When SrPbTiSnO6 (No. 216) is calculated with revPBE, the conduction-band effective mass is 0.42 m_e.

We ran WC on a sheet of CdMnBr3Cl and found that its conduction-band effective mass is 1.02 m_e.

We ran PBE+D3(BJ) on As2SeS2 (No. 8) and found that its conduction-band effective mass is 0.33 m_e.

We ran DFT-LDA on SbAsTa2O8 (No. 34) and found that its conduction-band effective mass is 1.21 m_e.

We ran r²SCAN on BaSrHfTiO6 (No. 216) and found that its conduction-band effective mass is 0.70 m_e.

When Fe4SbAs3S4 (No. 1) is calculated with GGA-PBE (remark: doubtful), the conduction-band effective mass is 3.01 m_e.

We ran AM05 on GeSb2Se4 (No. 160) (remark: doubtful: the gap is so narrow that the bands may be inverted) and found that its conduction-band effective mass is 0.17 m_e.

When beta-GaSe is calculated with DFT-LDA, the conduction-band effective mass is 0.09 m_e. As measured, it has an electron mass of 0.5 m_e (hexagonal, in the basal plane).